Compound  Symmetry  Case  Theory  Strain energy E_s [meV/atom]  avg. in-plane stress (+ = tension) [GPa]
ordered ZnS₀.₆Se₀.₄  R3m  +3% biaxial strain in the (10-10) plane  MACE-MPA-0 (machine-learned potential)  13.55  3.255